Calculated properties

1. bare RuAl(110) following sulfur adsorption, 4.0 × 10¹⁴ cm⁻² S added, reaction H2S(g) → S(surface) + H2(g), 1.00 nm² surface cell: rev-vdW-DF2//r2SCAN+rVV10 (remark: r2SCAN+rVV10 missed its lab check; r2SCAN+rVV10's magnetism here may be an artefact) mean reaction energy (from zero up to this coverage) -2.23 eV
2. initially bare diamond(100), with symmetric dimers (2×1), after adsorbing 2.0 H per nm², reaction H(g) → H(surface), 1.01 nm² cell: rev-vdW-DF2//r2SCAN+rVV10 (remark: r2SCAN+rVV10 missed its lab check on metals; r2SCAN+rVV10's magnetism here may be an artefact) mean reaction energy (from zero up to this coverage) -4.39 eV
3. S-substituted wurtzite ZnO(10-10) (3.0 O per nm² replaced, starting from the bare surface), reaction O(surface) + H2S(g) → S(surface) + H2O(g), 1.34 nm² surface cell: r2SCAN+rVV10 (remark: not checked against measurements) mean reaction energy (from zero up to this coverage) -1.21 eV, mean reaction energy (from 1.5 per nm² up to this coverage) -1.20 eV
4. initially bare Al(111), after adsorbing 4.8 O per nm², reaction H2O(g) → O(surface) + H2(g), 0.83 nm² cell: RPBE//r2SCAN+rVV10 (remark: r2SCAN+rVV10 missed its lab check) mean reaction energy (from zero up to this coverage) -1.70 eV